When ZnSiPSb in Cc (-1.5% biaxial strain in the (001) plane) is calculated with HSE, the calculated Eg^dir is 1.612 eV.
We ran GGA-PBEsol on RbMgZnBO3Br2 in R3, No. 146 (lattice parameters set to KMgZnBO3Br2 values) and found that its calculated Eg^dir is 4.261 eV.
As measured, unstrained SnO (P4/nmm) has a smallest direct gap of 2.27 eV. We ran HSE on SnO in Pmn21, No. 31 (sheared by +2.25% between the [100] and [010] axes) and found that its calculated Eg^dir is 2.732 eV.
When AlSiTe3 in C2/m (+1.5% biaxial strain in the (001) plane) is calculated with evGW@r2SCAN, the calculated Eg^dir is 2.065 eV.
We ran HSE06+D3(BJ) on HfZrSnS6 in R3 (at 0.5 GPa) and found that its calculated Eg^dir is 1.850 eV.
We ran evGW0@r2SCAN on K2PbBr4 in C2/m and found that its calculated Eg^dir is 4.939 eV.
We ran r²SCAN on LiMgHgSb in F-43m, No. 216 (lattice parameters set to LiMgHgBi values) and found that its calculated Eg^dir is 0.580 eV.
When Na3GaP2O8 in C2/m, No. 12 (lattice parameters set to Na3InP2O8 values) is calculated with r2SCAN+D3(BJ)-ATM, the calculated Eg^dir is 4.652 eV.
We ran SCAN on CaO2 in Immm, No. 71 (under biaxial strain of -0.75% in the (100) plane) and found that its calculated Eg^dir is 2.933 eV.
When GaAlAsSb in R3m (+4.5% shear strain between [11-20] and [0001]) is calculated with HSE, the calculated Eg^dir is 0.445 eV.
When unstrained BaO (NaCl type, Fm-3m) is measured, the smallest direct gap is 3.98 eV (single crystal, 2 K, direct gap at X point). When B8 BaO (under biaxial strain of -2% in the (10-10) plane) is calculated with vdW-DF2, the calculated Eg^dir is 2.529 eV.
When B5P3Sb2 in R3m, No. 160 is calculated with HSEsol, the calculated Eg^dir is 1.863 eV.
In the lab, unstrained SiC (3C, F-43m) shows a smallest direct gap of 5.8 eV (X5v-X1c critical point transition, assigned with band calculation, reflectivity). We ran GFN1-xTB (tight binding) on 21R-SiC in R3m (+3.6% uniaxial strain along [1-100], other dimensions held) and found that its calculated Eg^dir is 2.901 eV.
We ran MS0 on Li2SiSSe2 in Imm2 (on the lattice of Li2GeSSe2) and found that its calculated Eg^dir is 0.959 eV.
We ran GGA-PBEsol on MgGaAlSeSTe2 in P1 (+1.5% biaxial strain in the (010) plane) and found that its calculated Eg^dir is 1.870 eV.
When unstrained CdS (P63mc) is measured, the band gap is 2.5 eV (298 K). We ran r2SCAN+D3(BJ) on wurtzite CdS (uniaxially strained by +3% along [0001], zero transverse strain) and found that its calculated Eg^dir is 1.501 eV.
Measurements on Cu2ZnSn(S0.25Se0.75)4 (alloy, kesterite, I-4) find an optical gap of 1.1 eV (film, solar cell absorber, S/(S+Se) ratio by EDS, external quantum efficiency). When Cu2ZnSnSe3S in Cm is calculated with r2SCAN0, the calculated Eg^dir is 1.745 eV.
When ScAl2N3 in P-6m2 (+1.5% uniaxial strain along [1-100]) is calculated with rSCAN, the calculated Eg^dir is 3.031 eV.
We ran HSE on CsKTe in F-43m, No. 216 and found that its calculated Eg^dir is 2.929 eV.
When AgCuGa2Te3S in Cm, No. 8 (under biaxial strain of +3% in the (001) plane) is calculated with HSE, the calculated Eg^dir is 0.447 eV.
When K2GaInO4 in P2/m is calculated with DFT-LDA, the calculated Eg^dir is 2.818 eV.
When BeMg3Se2Te2 in Pmm2, No. 25 is calculated with GGA-PBEsol, the calculated Eg^dir is 1.922 eV.
We ran MS-PBEl on BaSrGe in F-43m, No. 216 and found that its calculated Eg^dir is 0.358 eV.
We ran HISS on SrZnOTe in P63mc, No. 186 and found that its calculated Eg^dir is 3.254 eV.